Simulation summary

AlF-covered Ir(100), A = 1.19 nm² by harmonic free energies on RPBE//rev-vdW-DF2 (remark: not checked against measurements; rough, and ignores reactions; a lower bound, as no denser layer was counted) -> equilibrium coverage at 200 °C and 10 Pa AlF 13.4 per nm², equilibrium coverage at 300 °C and 10 Pa AlF 13.4 per nm²